Simulation summary

compound & case & method & remark & reaction energy into the product at the optimal site identified [eV] \\
\hline
otherwise uncovered Si₀.₅Ge₀.₅(001)-2×1, commensurate with the silicon lattice at −2.0% strain & reaction Ge2H5* → GeH2* + GeH3* (decomposition of an adsorbed fragment; the group's GeH3 moves to a surface Si atom that is three or more bonds from its site, and its Ge atom bonds to a surface Ge atom that is two bonds from its site) at the two atoms of one dimer (Si-Ge2H5 and Si-H), in-plane supercell area 2.36 nm² & rev-vdW-DF2//r²SCAN+rVV10 & not checked against measurements; a bare dimer is flat rather than buckled in some state; one random arrangement of the alloy; the surface rearranged as it relaxed & -0.54 \\